Simulation summary

We ran HISS on Fr₃CsPt₂H₄ (francium cesium platinum hydride) (Amm2) ((100) in-plane biaxial strain of +1.5%) and found that its computed E_gap is 2.2 eV.

We ran HSEsol on AuInTe2 (I-42d) and found that its computed E_gap is 0.0 eV.

When Ba₂RuZnO₆ (barium ruthenium zinc oxide) (Fm3̄m) is calculated with DFT (LDA) (remark: not the ground state), the computed E_gap is 0.0 eV.

We ran HISS on W₄S₃Se₅ (P3m1) and found that its computed E_gap is 1.0 eV.

When RbOsF₆ (rubidium osmium fluoride) (R3̄) (keeping the KOsF₆ lattice) is calculated with GW (G₀W₀@HSE06), the computed E_gap is 6.4 eV.

Experimentally, BeSe (F-43m) has a band gap of 4.0 eV. When beryllium selenide (P4₂/mnm) is calculated with DFT-HSE06, the computed E_gap is 3.7 eV.

When ZrLuPSe (R3m) (keeping the ScZrPSe lattice) is calculated with SCAN+rVV10, the computed E_gap is 0.0 eV.

We ran DFT-r2SCAN on the Ta-Au-Mg compound Ta₂AuMg (P4/mmm) and found that its computed E_gap is 0.0 eV.

We ran GW (G₀W₀@r2SCAN) on K₂Na₂SnO₄ (potassium sodium tin oxide) (C2/m) (keeping the K₂Na₂PbO₄ lattice) and found that its computed E_gap is 2.7 eV.

When titanium(II) selenide (P6₃/mmc) (under uniaxial strain of -1% in the [0001] direction) is calculated with DFT-PBEsol, the computed E_gap is 0.0 eV.

We ran HSEsol on the Ba-Pd-Zn compound BaPd₂Zn (R3̄m) and found that its computed E_gap is 0.0 eV.

We ran r2SCAN+D3(BJ)-ATM+SOC on the Ir-Pd-Zn compound Ir₂PdZn₃ (P4/mmm) and found that its computed E_gap is 0.0 eV.

When the Zr-Ir-Zn compound ZrIr₂Zn (P4/mmm) (+1.5% biaxial strain in (110), no Poisson relaxation) is calculated with DFT-r2SCAN, the computed E_gap is 0.0 eV.

We ran DFT-r2SCAN on the Ca-Y-Pd-Au compound CaYPd₆Au₄ (Immm) and found that its computed E_gap is 0.0 eV.

We ran DFT-HSE06 on CsRbCa₂Sb₂ (cesium rubidium calcium antimonide) (P4mm) and found that its computed E_gap is 2.1 eV.

When Be₂SSe (P4̄m2) (at 4.5 gigapascals) is calculated with DD-r2SCANH, the computed E_gap is 3.8 eV.